{"formula": "TaNb2Sb", "sg": "#131", "xc": "r2SCAN", "distance between nearest niobium atoms [Å]": 2.63, "distance between nearest tantalum atoms [Å]": 2.65, "shortest Nb–Sb bond length [Å]": 2.95}
{"formula": "VFe6Rh", "sg": "#123", "xc": "r2SCAN", "distance between nearest iron atoms [Å]": 2.51, "shortest V–Fe bond length [Å]": 2.51, "shortest Fe–Rh bond length [Å]": 2.53}